First-principles data

r²SCAN run on Sr4IrO6 (R-3c), Cl substituting for O, 4.17% Cl finished: calculated widest band gap in the vicinity of the Fermi level = 1.915 eV
r²SCAN run on S3SeTaTl3 (R3m, no. 160), neutral thallium vacancy defect, supercell of 32 atoms finished: calculated widest band gap in the vicinity of the Fermi level = 2.634 eV, calculated energy gap between occupied and unoccupied states = 0.000 eV